Computed values

When tetragonal BiCa4Te2Br in I4/mmm, No. 139 (at 2 GPa) is calculated with LDA, the volume is 28.4 Å³/atom.